First-principles data

We ran RPBE//r2SCAN+rVV10 on the reaction Al* + 3 F* + 3 HCOOH(g) → Al(HCOO)3(g) + 3 HF(g) at the added Al atom (originally bonded to 5 F) on α-AlF₃(011̄2) with an added AlF₃ monomer (1.92 nm² slab cell) (remark: r2SCAN+rVV10 missed its lab check on which materials etch) and found that its overall reaction energy, normalized per atom removed is 2.19 eV.